[r²SCAN ΔSCF] amorphous mixed oxide of indium, gallium and zinc in the atomic proportions 3:1:2, In atom (with a share of the trapped electrons; neighbours O at 2.11, 2.17 and 2.30 Å; nearest metal In at 2.82 Å; 3.38 Å from the defect) at interstitial H (charge -1; as a hydroxyl; nearest metals Zn at 2.2 Å, In at 2.5 Å, In at 2.7 Å, Ga at 3.3 Å and Ga at 3.3 Å) (remark: not checked against measurements; a learned potential made the glass; the structure isn't a minimum in HSE06; it may ionize in a larger cell; metals trap two of the electrons, and in HSE06 such forms are almost never as stable as charge +1; includes a lasting rearrangement of the glass; without the cell's charged background, about 0.2 eV higher per unit of positive charge): ΔBE(In 3d) relative to the In mean in the defect-free film = 0.01 eV
[r²SCAN ΔSCF] low-density amorphous structure of InGaZnO4 at 5.24 grams per cubic centimetre, In atom (with a share of the trapped electrons; neighbours O at 2.09, 2.14 and 2.18 Å; nearest metal In at 2.90 Å; 3.9 Å from the defect) at an O vacancy holding one H (charge -1; as H on metal; the missing O was bonded to 2 Ga and 1 Zn; nearest metals Ga at 1.8 Å, Ga at 1.9 Å, Zn at 2.4 Å, Zn at 3.1 Å and Zn at 3.3 Å) (remark: not checked against measurements; a learned potential made the glass; metals trap two of the electrons, and in HSE06 such forms are almost never as stable as charge +1; without the cell's charged background, about 0.2 eV higher per unit of positive charge): ΔBE(In 3d) relative to the In mean in the defect-free film = -0.55 eV
[r²SCAN ΔSCF] amorphous In2O3, In atom (neighbours O at 2.12, 2.15, 2.18, 2.21 and 2.26 Å; H at 1.91 Å; nearest metal In at 3.23 Å; 1.91 Å from the defect) at an O vacancy holding one H (charge +1; as H on metal; the missing O was bonded to 4 In; nearest metals In at 1.9 Å, In at 2.2 Å, In at 2.3 Å, In at 2.5 Å and In at 3.7 Å) (remark: not checked against measurements; a learned potential made the glass; without the cell's charged background, about 0.2 eV higher per unit of positive charge): ΔBE(In 3d) relative to the In mean in the defect-free film = 0.04 eV
[HSE06 ΔSCF on r²SCAN geometries] amorphous In-Ga oxide (In:Ga = 3:1), In atom (with a share of the trapped electrons; neighbours O at 2.11, 2.16 and 2.19 Å; nearest metal In at 2.77 Å; 4.14 Å from the defect) at interstitial H (charge -1; as a hydroxyl; nearest metals In at 2.4 Å, In at 2.5 Å, In at 2.6 Å, Ga at 2.9 Å and In at 2.9 Å) (remark: not checked against measurements; a learned potential made the glass; it may ionize in a larger cell; metals trap two of the electrons, and in HSE06 such forms are almost never as stable as charge +1; without the cell's charged background, about 0.2 eV higher per unit of positive charge): ΔBE(In 3d) relative to the In mean in the defect-free film = -0.59 eV
[HSE06 ΔSCF on r²SCAN geometries] amorphous InZnO_x (In/Zn = 1/1), In atom (neighbours O at 2.07, 2.10, 2.13, 2.18 and 2.29 Å; nearest metal In at 3.13 Å; 2.34 Å from the defect) at an O vacancy (charge +2; the missing O was bonded to 4 In; nearest metals In at 1.8 Å, In at 2.3 Å, In at 2.7 Å, In at 2.7 Å and In at 3.4 Å) (remark: not checked against measurements; a learned potential made the glass; the structure isn't a minimum in HSE06; includes a lasting rearrangement of the glass; without the cell's charged background, about 0.2 eV higher per unit of positive charge): ΔBE(In 3d) relative to the In mean in the defect-free film = -0.02 eV
[r²SCAN ΔSCF] amorphous mixed oxide of indium, gallium and zinc in the atomic proportions 4:1:1, In atom (neighbours O at 2.02, 2.11 and 2.21 Å; H at 1.75 Å; nearest metal In at 3.19 Å; 1.75 Å from the defect) at an O vacancy holding one H (charge -1; as H on metal; the missing O was bonded to 3 In and 1 Ga; nearest metals In at 2.2 Å, In at 2.2 Å, Ga at 2.6 Å, In at 2.9 Å and In at 3.0 Å) (remark: not checked against measurements; a learned potential made the glass; metals trap two of the electrons, and in HSE06 such forms are almost never as stable as charge +1; includes a lasting rearrangement of the glass; without the cell's charged background, about 0.2 eV higher per unit of positive charge): ΔBE(In 3d) relative to the In mean in the defect-free film = 0.21 eV
[r²SCAN ΔSCF] amorphous InGaO_x (In/Ga = 1/1), In atom (neighbours O at 2.10, 2.21, 2.22 and 2.28 Å; H at 1.77 Å; nearest metal Ga at 3.29 Å; 1.77 Å from the defect) at interstitial H (charge -1; as H on metal; nearest metals In at 1.8 Å, Ga at 2.7 Å, In at 2.8 Å, Ga at 2.9 Å and Ga at 3.1 Å) (remark: not checked against measurements; a learned potential made the glass; usually not the lowest form at this charge; without the cell's charged background, about 0.2 eV higher per unit of positive charge): ΔBE(In 3d) relative to the In mean in the defect-free film = -0.29 eV
[HSE06 ΔSCF] a-SiO2/a-InGaZnO4 stack (model 2), In atom (bonded to 6 O at 2.07 to 2.29 Å; 2.6 Å into the amorphous InGaZnO4 from the interface) in a stack (remark: atoms' shifts narrowly missed their lab check; one small model of the interface): In 3d core-electron binding energy shift (ΔCEBE), with the a-InGaZnO4 interior average set to zero = 0.03 eV